Simulation summary

Compound & Symmetry & Method & Magnitude of C$_Q$(Pd) [MHz] & Position of the highest-frequency peak in the palladium NQR spectrum [MHz] & Principal EFG component V$_{zz}$ at the Au site [×10²¹ V/m²] & Au-site field-gradient asymmetry parameter & Magnitude of C$_Q$(Au) [MHz] & Position of the highest-frequency peak in the gold NQR spectrum [MHz] \\
\hline
Au$_2$Ca$_3$PdSn$_3$ & P$\bar{6}$2m, hexagonal & r²SCAN & 25.7 & 7.70 & 32.3 & 0.00 & 428 & 214 \\